At the r2SCAN+rVV10 level, Pm-3m LuPd(111) on P4/mbm YB4(100) shows a work of separation of 3.06 J m⁻², a minimum interfacial distance of 2.18 angstrom and a V_CPD of -1.04 eV. According to r2SCAN+rVV10 with HSE06 band edges, the ZrGe (001)/BeO (10-10) contact (remark: this method failed a lab check: a barrier's change between two metals on one substrate) has an electron barrier height of 4.35 eV and a hole barrier height of 5.24 eV.